Compound & Symmetry & Case & Theory & Remark & Bulk modulus [GPa] \\
\hline
Mn$_3$Co & P$\bar{6}$m2, hexagonal & - & MEAM (force field) & - & 153 \\
Zn$_2$Cd$_2$S$_2$SeTe & C2, monoclinic & 1/1 SL & SevenNet-0 (machine-learned potential) & - & 50 \\
MnCo$_3$ & P4/mmm, tetragonal & - & MACE-MPA-0 (machine-learned potential) & - & 156 \\
C11b Cr$_2$Al & I4/mmm, tetragonal & - & PET-OMat-S (machine-learned potential) & - & 106 \\
LiTaFeSn & F-43m & - & MACE-MPA-0 (machine-learned potential) & - & 187 \\
MnPtNi2 & I-4m2 & - & SevenNet-0 (machine-learned potential) & not the ground state & 128 \\
Hf$_2$TaWSi$_2$ & Pmn2$_1$, orthorhombic & 2/2 SL & PET-OMat-S (machine-learned potential) & - & 182 \\
V$_4$InGaC$_2$ & P$\bar{3}$m1, trigonal & 2/2 SL & MACE-MPA-0 (machine-learned potential) & - & 167 \\